First-principles data

Within PET-OMat-S (machine-learned potential), Sc2SnP (scandium tin phosphide) (No. 63) is found to have a lowest optical phonon at the zone centre (negative if imaginary) of 62.63 cm⁻¹.
Within HISS, ordered Sn0.25Ge0.5Si0.25Se2 (No. 81) is found to have a volume of 28.5 Å³ per atom.
Within LDA, Ba3Sr4O7 (Immm) (remark: doubtful: it includes the strain energy of another functional's geometry) is found to have a formation energy of -2.98 eV per atom.
Ti4C5 (titanium carbide) (No. 87) was studied in r²SCAN+SOC, where its density of states within about 0.2 eV of the Fermi level equals 0.352 states/eV per atom.